When an ordered monolayer of the amine C10H6F17N (R-NH2 → RNH2*, R = 1H,1H,2H,2H-perfluorodecyl) on bare RuAl(110) (3.19 molecules per nm², 2 per cell) is calculated with rev-vdW-DF2 (remark: this kind of calculation missed its lab check; r2SCAN+rVV10's magnetism here may be an artefact; such changes were mostly too negative), the work function difference (coated minus uncoated) is -1.08 eV. We ran rev-vdW-DF2 on an ordered monolayer of the phosphonic acid C11H25O3P (R-PO(OH)2 → RPO3H* + ½ H2, R = undecyl) on adsorbate-free Pt(111) surface (4.28 molecules per nm², 2 per cell) (remark: this kind of calculation missed its lab check; such changes were mostly too negative) and found that its work function difference (coated minus uncoated) is -1.88 eV. When an ordered monolayer of the carboxylic acid C5H10O2 (R-COOH → RCOO* + H*, R = butyl, H* on a surface anion) on bare tetragonal SrTiO3(001), TiO2-ended (3.3 molecules per nm², 1 per cell) is calculated with optB88-vdW on rev-vdW-DF2 geometries (remark: this kind of calculation missed its lab check; such changes were mostly too negative), the change in work function after coating, taken as the vacuum-level step with band bending neglected is -0.78 eV. We ran rev-vdW-DF2 on an ordered monolayer of the carboxylic acid C19H38O2 (R-COOH → RCOO* + H*, R = octadecyl, H* on a surface anion) on bare rutile TiO2(110) (2.61 molecules per nm², 1 per cell) (remark: this kind of calculation missed its lab check; sensitive to the slab's thickness; such changes were mostly too negative) and found that its change in work function after coating, taken as the vacuum-level step with band bending neglected is -1.43 eV. When an ordered monolayer of the thiol C10H5F17S (R-SH → RS* + H*, R = 1H,1H,2H,2H-perfluorodecyl, H* on a surface anion) on uncoated beta-Ga₂O₃(010) (2.91 molecules per nm², 2 per cell) is calculated with optB88-vdW on rev-vdW-DF2 geometries (remark: this kind of calculation missed its lab check; such changes were mostly too negative), the change in work function after coating, taken as the vacuum-level step with band bending neglected is -0.02 eV. We ran BEEF-vdW on rev-vdW-DF2 geometries on an ordered monolayer of the alcohol C12H26O (R-OH → RO* + H*, R = dodecyl, H* on a surface anion) on Al₂O₃(11̄02) (α phase, clean surface) (4.11 molecules per nm², 1 per cell) (remark: this kind of calculation missed its lab check; such changes were mostly too negative) and found that its change in work function after coating, taken as the vacuum-level step with band bending neglected is -0.41 eV. We ran rev-vdW-DF2 on an ordered monolayer of the thiol C11H22S (R-SH → RS* + ½ H2, R = undec-10-enyl) on adsorbate-free Ir(111) surface (5.24 molecules per nm², 1 per cell) (remark: this kind of calculation missed its lab check; such changes were mostly too negative) and found that its work function difference (coated minus uncoated) is -1.93 eV. We ran optB88-vdW on rev-vdW-DF2 geometries on an ordered monolayer of the phosphonic acid C10H6F17O3P (R-PO(OH)2 → RPO3* + H2, R = 1H,1H,2H,2H-perfluorodecyl) on adsorbate-free Ag(111) surface (3.47 molecules per nm², 1 per cell) (remark: this kind of calculation missed its lab check; such changes were mostly too negative; noisy by about 0.05 eV) and found that its work function difference (coated minus uncoated) is 2.18 eV.